Compound; Space group; System; Theory; Remark; Result
monoclinic hafnium oxide; P2₁/c; S_O–S_O pair, q = +2, 3-fold coordinated O site, host O–Hf bond lengths 2.04–2.14 Å; r2SCAN; "such values missed their lab check, which had only other elements; the frozen core may make Hf's shifts 10 to 20% too large"; "initial-state Hf 4f binding-energy shift from the perfect crystal (one atom 2.1 Å from the defect's centre) 0.38 eV; initial-state Hf 4f binding-energy shift from the perfect crystal (one atom 2.6 Å from the defect's centre) 0.69 eV; initial-state Hf 4f binding-energy shift from the perfect crystal (one atom 3.1 Å from the defect's centre) 0.33 eV; initial-state Hf 4f binding-energy shift from the perfect crystal (one atom 3.3 Å from the defect's centre) 0.69 eV; initial-state Hf 4f binding-energy shift from the perfect crystal (one atom 3.5 Å from the defect's centre) 0.61 eV"
HfSiO4; I41/amd; N on O's site next to P on Si's site, charge 0; r2SCAN; "such values missed their lab check, which had only other elements; the frozen core may make Hf's shifts 10 to 20% too large"; "initial-state Hf 4f binding-energy shift from the perfect crystal (one atom 2.5 Å from the defect's centre) -0.21 eV; initial-state Hf 4f binding-energy shift from the perfect crystal (one atom 2.8 Å from the defect's centre) -0.34 eV; initial-state Hf 4f binding-energy shift from the perfect crystal (one atom 3.6 Å from the defect's centre) 0.11 eV; initial-state Hf 4f binding-energy shift from the perfect crystal (mean over 2 atoms 3.9 Å from the defect's centre) 0.15 eV"